Calculated properties

Within r2SCAN, Ga2 O4 Sr1 [Pnma, No. 62] is found to have a bulk modulus of 174 GPa.
A (01-12)-oriented surface of Ga7 La8 O24 Y1 [R-3, No. 148] was studied in r2SCAN, where its specific surface energy equals 1.1 J/m².
Ge1 Ir1 Ru1 Te3 [Pca2₁, No. 29] was studied in r2SCAN, where its ρ equals 9.64 g/cm^3, its energy above the convex hull of competing phases equals 119 meV atom⁻¹, its E_coh equals 4.32 eV atom⁻¹ and its density of states at the Fermi energy equals 0.32 per eV per atom.
Within rev-vdW-DF2, Pb2 S3 Tl2 [R-3m, No. 166] is found to have a volume of 28 A^3/atom.
Co2 Ga1 Sc6 [Immm, No. 71] was studied in r2SCAN, where its formation energy equals -0.3 eV atom⁻¹.
A (203)-oriented surface of Ga2 Hf6 N5 Y4 [C2/m, No. 12] was studied in PBEsol, where its work function φ equals 3.2 eV.
A (110)-oriented surface of C1 O1 Zr2 [P4/mmm, No. 123] was studied in r2SCAN, where its work function φ equals 2.7 eV.
TaNbS [P4/mmm] was studied in r2SCAN, where its volume equals 18 A^3/atom.
Within r2SCAN, the (0001) surface of TiWPd6 [P63/mmc] is found to have a specific surface energy of 1.7 J/m².
La2 Mn3 O9 [C2/m, No. 12] was studied in r2SCAN, where its volume equals 12 A^3/atom.
Within r2SCAN, a (110)-oriented surface of Al1 Fe3 Si2 [P4/mmm, No. 123] (spin-unpolarized) is found to have a work function φ of 4.8 eV.
S2 Tb1 [P2₁/c, No. 14] was studied in HSE06, where its ρ equals 6.11 g/cm^3 and its energy above the convex hull of competing phases equals 13 meV atom⁻¹.